SCAN gives cubic SrHfO3 (space group Pm-3m) a calculated E_g of 4.25 eV. Experiment gives SrHfO3 (Pm-3m) a band gap of 6.1 eV (cubic perovskite).
HSEsol gives MgTiO3 (space group P4mm) (at a pressure of 10 GPa) a calculated E_g of 4.25 eV. In experiments on MgTiO3 (R-3) at ambient pressure, the band gap is 3.7 eV (298 K).